{"formula": "TaTi₄C₅ (0 0 1) surface", "sg": "I4/m", "case": "thickness t = 8.7 Å", "xc": "MS-B86bl", "remark": "doubtful: it includes the strain energy of another functional's geometry", "γ_surf [J/m²]": 1.64}
{"formula": "TbAgTe₂", "sg": "P4̄2₁m", "xc": "GGA-PBEsol", "remark": "not the ground state", "net magnetization [μ_B/atom]": 1.50}